Calculated properties

With PBE, we obtain for tetragonal zircon bismuth vanadate (110) (I4₁/amd) (10.5 Å thin film) a γ_surf of 0.41 J/m².
With PBEsol, we obtain for Al₂NiPt (100) (P2₁) (14.2 Å thin film) an average distance from each atom to its closest neighbor of 2.456 Å, a slab thickness between the outermost nuclei of 12.43 Å and a separation of the closest pair of atoms of 2.422 Å.
Calculations on a sheet of HfSSe (P3m1) (4 layers) with PBE+D3(BJ) (remark: doubtful) yield a conduction band minimum below the vacuum level of 5.08 eV.
Calculations on rhombohedral iron(III) fluoride (R3̄c) with HSE03 (remark: not the ground state) yield a calculated widest band gap in the vicinity of the Fermi level of 3.559 eV.